According to PBEsol, K2RbBiCl6 (Fm-3m) has a hole mass (harmonic mean over directions) of 1.007 m_e. At the rev-vdW-DF2 level, BaCaTi2O6 (P4/mmm) (+2.25% shear strain between [110] and [001]) (remark: doubtful) shows a hole mass (harmonic mean over directions) of 1.160 m_e. At the r2SCAN+rVV10 level, Pb7Bi4Se13 (C2/m) (+1% uniaxial strain along [100], other dimensions held) shows a hole mass (harmonic mean over directions) of 0.821 m_e. According to PBE, SiO2 (Pccn) (remark: doubtful) has a hole mass (harmonic mean over directions) of 2.297 m_e. At the PBEsol level, triclinic ScInSiGeO₇ (P1) (under biaxial strain of -2.4% in the (001) plane) shows a hole mass (harmonic mean over directions) of 1.845 m_e, an energy relative to the unstrained cell of 9.542 meV/atom and a mean in-plane stress, positive in tension of -5.279 GPa. According to PBE, Ba2PbWO6 (I4/m) (on the lattice of Ba2CaWO6) has a hole mass (harmonic mean over directions) of 0.358 m_e. At the r2SCAN+rVV10 level, hexagonal GaBN₂ (P-6m2) (remark: doubtful) shows a hole mass (harmonic mean over directions) of 0.521 m_e. At the LDA level, K3NaCr2O8 (P-3m1) (+3% uniaxial strain along [0001], other dimensions held) (remark: doubtful) shows a hole mass (harmonic mean over directions) of 3.916 m_e. At the PBEsol level, hexagonal GaNbC₂ (P6₃mc) (under biaxial strain of +1.5% in the (11-20) plane) (remark: doubtful: the gap is so narrow that the bands may be inverted) shows a hole mass (harmonic mean over directions) of 0.776 m_e. According to MS2, tetragonal Rb₂Na₂PBr (P4mm) (remark: doubtful) has a hole mass (harmonic mean over directions) of 0.547 m_e. At the PBE level, antifluorite Rb2O (Fm-3m) (remark: doubtful) shows a hole mass (harmonic mean over directions) of 3.490 m_e. At the LDA level, orthorhombic BaSrZr₂O₆ (Pmm2) (+1.5% [001] uniaxial strain) (remark: doubtful) shows a hole mass (harmonic mean over directions) of 1.468 m_e.